| crystal | space group | method | result |
|---|---|---|---|
| TiSn3Se8 | P-3m1 | PBE+D3(BJ) | a-axis length 3.766 Å; lattice parameter c 23.86 Å; mass density 5.869 g/cm3; mean nearest-neighbor separation 2.684 Å; shortest Ti–neighbor distance in the first coordination shell 2.605 Å; longest Ti bond length in the first coordination shell 2.605 Å |
| Ga2AlBN4 | Pm | DFT-PBE | a-axis length 4.917 Å; b 3.045 Å; lattice parameter c 5.304 Å; mass density 4.878 g/cm3; mean nearest-neighbor separation 1.754 Å; angle β between the conventional lattice vectors a and c 90.63 degrees |
| Cr2SO4F2 | C2/c | PBE+U | a-axis length 13.29 Å; b 4.548 Å; lattice parameter c 8.586 Å; angle β between the conventional lattice vectors a and c 116.4 degrees |
| Hf2Zr3O10 | R-3m | DFT-PBE | a-axis length 3.606 Å; lattice parameter c 44.17 Å; mass density 7.918 g/cm3; mean nearest-neighbor separation 2.200 Å; shortest Hf–neighbor distance in the first coordination shell 2.187 Å; longest Hf bond length in the first coordination shell 2.203 Å |